First-principles data

Task: estimate the learned potential, on a structure that it relaxed and DFT didn't result for the (11-20) surface of W2MoC3 in R32.
Answer: nitrogen adsorption energy predicted by a machine-learning interatomic potential on a structure optimised by the potential rather than by DFT -1.20 eV

Q: What does learned potential, on a structure that it relaxed and DFT didn't give for the (112) face of LaIr2Ga2 in P4/nmm, no. 129?
A: The nitrogen adsorption energy predicted by a machine-learning interatomic potential on a structure optimised by the potential rather than by DFT is 0.03 eV, the oxygen adsorption energy predicted by a machine-learning interatomic potential on a structure optimised by the potential rather than by DFT is -0.60 eV and the ΔΔE_ads(N − O) with both relaxation and energies from a machine-learning interatomic potential and no DFT relaxation is 0.63 eV.

Task: estimate the learned potential, on a structure that it relaxed and DFT didn't result for the (112) surface of LaOsIrP2 in P4/nmm.
Answer: nitrogen adsorption energy predicted by a machine-learning interatomic potential on a structure optimised by the potential rather than by DFT -1.02 eV, oxygen adsorption energy predicted by a machine-learning interatomic potential on a structure optimised by the potential rather than by DFT -0.50 eV and ΔΔE_ads(N − O) with both relaxation and energies from a machine-learning interatomic potential and no DFT relaxation -0.51 eV

Task: estimate the learned potential, on a structure that it relaxed and DFT didn't result for the (001) face of Rh5AuBe4 in P4/mmm, no. 123.
Answer: nitrogen adsorption energy predicted by a machine-learning interatomic potential on a structure optimised by the potential rather than by DFT -0.88 eV, oxygen adsorption energy predicted by a machine-learning interatomic potential on a structure optimised by the potential rather than by DFT 0.09 eV and ΔΔE_ads(N − O) with both relaxation and energies from a machine-learning interatomic potential and no DFT relaxation -0.96 eV